When Hf2GeSiO8 (C2/m) is calculated with SevenNet-0+D3(BJ) (machine-learned potential), the lowest q = 0 optical phonon frequency ν<sub>opt</sub> (minus sign if imaginary) is 75.00 cm-1. We ran PET-MAD-S 1.6 (machine-learned potential) on KNa<sub>2</sub>SbSe<sub>3</sub>S (Cm, #8) and found that its lowest q = 0 optical phonon frequency ν<sub>opt</sub> (minus sign if imaginary) is 51.20 cm-1. When In<sub>4</sub>BAs<sub>3</sub>Sb<sub>2</sub> (Cm, #8) is calculated with PET-OMat-S (machine-learned potential), the lowest q = 0 optical phonon frequency ν<sub>opt</sub> (minus sign if imaginary) is 41.26 cm-1. When ScCo<sub>3</sub>B<sub>2</sub> (P6/mmm, #191) (+3% [11-20] uniaxial strain) is calculated with r²SCAN, the lowest q = 0 optical phonon frequency ν<sub>opt</sub> (minus sign if imaginary) is 152.1 cm-1. When Rb<sub>2</sub>PdF<sub>3</sub>Cl (Amm2, #38) is calculated with PET-MAD-S 1.6 (machine-learned potential), the lowest q = 0 optical phonon frequency ν<sub>opt</sub> (minus sign if imaginary) is 67.74 cm-1. We ran r²SCAN on Cd4S2SeTe (R3m) and found that its lowest q = 0 optical phonon frequency ν<sub>opt</sub> (minus sign if imaginary) is 24.42 cm-1. When Sr<sub>5</sub>MgS<sub>6</sub> (C2/m, #12) (+2.4% [010] uniaxial strain) is calculated with r²SCAN, the lowest q = 0 optical phonon frequency ν<sub>opt</sub> (minus sign if imaginary) is 67.26 cm-1. When Li<sub>2</sub>Ga (Cmcm, #63) is calculated with HSE06, the lowest q = 0 optical phonon frequency ν<sub>opt</sub> (minus sign if imaginary) is 79.17 cm-1.